DFT results

- Be2HgZn3Te6 in P3m1: HSE volume per atom 27.8 Å³/atom
- Pb2Sn3HgSe6 in Cm: HSE volume per atom 28.8 Å³/atom
- GeSiO4 in Cmmm, +1% biaxial strain in the (001) plane: rigid-ion Morse (force field) volume per atom 9.0 Å³/atom
- Sr2SbSnAs in P21/m: PET-MAD-S 1.6 (machine-learned potential) volume per atom 34.6 Å³/atom